DFT results

formula & space group & theory & remark & effective mass of electrons [m₀] \\
\hline
tetragonal Hf$_2$FePdP$_2$ & P$\bar{4}$m2, tetragonal & MS1 & - & 0.35 \\
CuAl2PSe2 & I-4m2 & r²SCAN & doubtful & 0.51 \\
C11H12FIN4O3 & P1 & DFT-LDA & - & 2.01 \\
trigonal Ca$_2$ZnS$_3$ & P$\bar{3}$m1, trigonal & WC & - & 0.46 \\